DFT results

We ran LDA on the neutral V_Ga defect (site 2 of 3) in Al₃Ga₃InP₇ in R3m (cell size N_atoms = 42) and found that its largest local magnetic moment (spin contribution) is 0.190 Bohr magnetons.
We ran MACE-MPA-0 (machine-learned potential) on In₄Ni₂Mg in R3̄m and found that its average volume per atom is 21.4 Å³ per atom.
We ran r²SCAN on GaAlLu₂C₂ in Pm and found that its B0 is 115 GPa.
When the neutral V_Mo defect (next to 5 Ge and 5 Si) in Mo₃Ge₄Si₂ in C2/m (cell size N_atoms = 27) is calculated with r²SCAN, the DOS within ~0.4 eV of EF is 0.173 states/eV per atom.
When Pt₆S₇O in R32 is calculated with r2SCAN-L (remark: doubtful: it includes the strain energy of another functional's geometry), the energy relative to the composition-weighted average of Pt₃O₄ and Pt₃S₄ in their Pm3̄n forms is 36.99 meV atom⁻¹.
We ran HSE06 on the (10-10) surface of MgPtSn in P-62m (4.3 Å film) (remark: doubtful: it includes the strain energy of another functional's geometry) and found that its surface energy σ is 1.07 J/m2.
We ran LDA on the In_Sn defect in Sn₂Ag₃Au₇ in P2/m (substitution level 1/4) and found that its DOS within ~0.4 eV of EF is 0.345 states/eV per atom.
When the Pd_Cu defect in wurtzite-stannite MnCu₂SiSe₄ (substitution level 1/8) is calculated with HSE06, the a is 7.934 Å, the unit-cell edge length b is 6.875 Å, the lattice parameter c is 6.529 Å, the ⟨dNN⟩ (dopant site, 4-fold coordination) is 2.588 Å and the relative variation of the volume per atom is 0.296 %.
We ran HISS on a (100)-oriented film of Pt₅Ti (thickness ~10 Å, Ir replacing the outermost Pt atoms) and found that its calculated band gap is 0.00 eV.
When the Te_Sb defect in ZnLaSbS in R3̄m (substitution level 1/8) is calculated with HSE06, the calculated largest spacing between adjacent energy levels near the Fermi level is 0.267 eV and the calculated gap between the highest occupied and lowest unoccupied levels is 0.000 eV.
When KAuCdS2 in P2/c is calculated with SCAN+rVV10 (remark: doubtful: it includes the strain energy of another functional's geometry), the enthalpy of formation is -0.85 eV/atom.
We ran HSE06 on the ZrHf₄C₂N₃(1 0 0) surface in C2/m (t_film = 9.3 Å) and found that its WF is 3.79 eV.
When a neutral Ni interstitial in Y2Ni4ZnAs3 in P-4m2 (30-atom cell) is calculated with r2SCAN+rVV10, the DOS within ~0.4 eV of EF is 0.491 states/eV per atom.
We ran r²SCAN on NbTa₂TiC₄ in P4/mmm and found that its DOS within ~0.4 eV of EF is 0.307 states/eV per atom.
We ran HSE06 on a (001)-oriented film of Bi₂SnBa (film thickness ~9 Å, plane indexed on the ordered lattice) and found that its calculated band gap is 0.00 eV.
We ran r²SCAN on Sn₁₀Au₄Ni in R3̄m and found that its average volume per atom is 24.2 Å³ per atom.
We ran PET-MAD-S 1.6 (machine-learned potential) on the neutral V_Ca defect (next to 3 Ca, 1 La and 12 Zn) in Zn₈LaCa₃ in P3 (pure-element reservoirs, 36-atom supercell) and found that its energy of formation is 1.36 eV.
When the CrMgF₆(112̄0) surface in P312 (t_film = 9.6 Å) is calculated with r²SCAN, the surface energy σ is 0.98 J/m2.
We ran r²SCAN on the FeHfB₄(1 1 0) surface in Cmmm (t_film = 11.1 Å) and found that its average nearest-neighbor distance is 1.894 Å, its vertical distance between the film's topmost and bottommost nuclei is 9.827 Å and its min. internuclear distance is 1.683 Å.
When Pd substituting for Cu in CaCu2O3 in Pmmn (1 in 16) is calculated with r2SCAN+SOC, the DOS within ~0.4 eV of EF is 0.273 states/eV per atom.
When V₂Cu₂MgO₈ in C2/m is calculated with HSE03 (remark: not the ground state), the largest local magnetic moment (spin contribution) is 0.724 Bohr magnetons.
When the neutral V_Te defect (5-fold site) in HfSr₂Te₄ in Pbam (cell size N_atoms = 28) is calculated with HSE06, the calculated largest spacing between adjacent energy levels near the Fermi level is 0.921 eV, the calculated gap between the highest occupied and lowest unoccupied levels is 0.000 eV, the net magnetic moment of the simulation cell (spin only) is 1.995 Bohr magnetons and the largest local magnetic moment (spin contribution) is 0.280 Bohr magnetons.
We ran r2SCAN+rVV10 on the neutral Fe_Si defect in Fe₆BSi₂ in P31m (cell size N_atoms = 27) and found that its DOS within ~0.4 eV of EF is 0.481 states/eV per atom, its spin polarization P close to the Fermi level is -48.23 %, its net magnetic moment of the simulation cell (spin only) is 44.03 Bohr magnetons and its largest local magnetic moment (spin contribution) is 2.909 Bohr magnetons.
We ran SevenNet-l3i5 (machine-learned potential) on the Ti₅C₄O(0 0 1) surface in Immm (t_film = 7.6 Å) and found that its surface energy σ is 3.16 J/m2.